Calculated properties

The neutral Au vacancy (3-fold site) in trigonal Sr$_2$Au$_6$Ge$_3$ (No. 157) (33-atom cell) was studied in DFT-r2SCAN, where its average nearest-neighbor outward relaxation at the defect site equals -0.029 angstrom and its largest host-atom relaxation distance equals 0.073 angstrom.
the cubic Fr$_2$RbLuF$_6$ (110) surface (No. 225) (10.2 Å film) was studied in r2SCAN+D3(BJ)-ATM, where its theoretical smallest direct gap equals 5.099 eV.
Within DFT-HSE06, the (010) surface of Ag2Te3S (Cc) (18.1 Å film) is found to have a theoretical smallest direct gap of 0.731 eV.
Within DFT-r2SCAN, a neutral Ga antisite on the In site (site 3 of 3) in triclinic In$_6$GaP$_7$ (No. 1) (28-atom cell) is found to have an average nearest-neighbor outward relaxation at the defect site of -0.144 angstrom and a largest host-atom relaxation distance of 0.149 angstrom.
tetragonal Ba$_2$ZrMoO$_6$ (No. 139) was studied in DFT-r2SCAN, where its N(E) within ~0.4 eV of E$_F$ equals 0.264 states/eV per atom, its electron spin polarization in an energy window around E$_F$ equals 96.40 % and its maximum local spin moment equals 1.209 Bohr magnetons.
Within BEEF-vdW, a Li-on-Hg substitution (next to 2 Se and 2 Te) in monoclinic Cd$_2$Hg$_4$Se$_3$Te$_3$ (No. 8) (1 in 12) is found to have a ΔE$_{sub}$ of -1.2 eV.
the monoclinic K$_5$AuCl$_4$ (010) surface (No. 12) (6.7 Å film) was studied in optPBE-vdW, where its conduction band minimum below the vacuum level equals 2.1 eV.
Within DFT-HSE06, the (010) surface of LiO (Pnma) (9.8 Å film) is found to have an IP of 6.2 eV.